First-principles data

Within rev-vdW-DF2, SiCl2I2 adsorbate on Ru/Si-terminated RuSi(110) in the CsCl structure (remark: some starts fell apart, so it may be short-lived) is found to have a shortest bond from adsorbate I to surface Ru of 2.80 Å, a longest Cl-Si bond length within the adsorbate of 2.06 Å and a Si-I bond length within the adsorbate of 2.52 Å.
EtI adsorbed on Ru(0001), with a quarter layer of O in hcp hollows (2×2) (molecular adsorbate, areal density 0.99 nm⁻²) was studied in r2SCAN+rVV10, where its shortest bond from adsorbate I to surface Ru equals 2.71 Å, its largest change in I-C bond length on adsorption equals 0.032 Å, its largest change in C-C bond length on adsorption equals -0.005 Å and its largest change in C-H bond length on adsorption equals 0.003 Å.